TASK run on Rb2WBr2I4 in #139 (remark: doubtful: a missing or small moment may come from starting with too little spin, or none) finished: density of states within about 0.2 eV of the Fermi level = 0.878 states/eV per atom
BEEF-vdW run on TaTi3P4 in #5, at 4 gigapascals finished: density of states within about 0.2 eV of the Fermi level = 0.943 states/eV per atom